First-principles data

Ta<sub>6</sub>Nb<sub>2</sub>CN<sub>3</sub> [P2/m], neutral tantalum vacancy (VTa) (site 3 of 3), 24 atoms per supercell, pure elements as reference by PET-OMat-S (machine-learned potential) → formation energy 1.98 eV